Compound  Symmetry  Case  Theory  Remark  Work function [eV]
Na2IrO4  #12  (001) slab, film 15.7 angstroms in thickness  TASK  -  4.21
Co2Ni3As2  Ibam  (110) surface, 10.0 Å film  DFT-r2SCAN  -  4.64
Y2CI2  -  Hf_Y defect in a sheet, 1-in-14 replacement  DFT-HSE06  doubtful  4.31
Ag9Cu  #123  (101) slab, film 11.3 angstroms in thickness  HSEsol  -  4.15
Zr2CoGa3  -  (10-10) thin film, thickness ≈ 9 Å, indices referred to the ordered cell, Sn substituted for the outermost Ga  BEEF-vdW  -  3.97
AuBi  -  (10-10) film, about 12 Å thick, with Sn for the outermost Bi  DFT-PBEsol  doubtful  4.28
MnFe2Co3  Cmmm  (010) surface, 4.0 Å film  DFT-HSE06  doubtful: the cells may be in different spin or electronic states, so their differences needn't come from the stated change  4.63
Cu3BiSe4  #31  (010) slab, film 13.7 angstroms in thickness  DFT (LDA)  -  4.97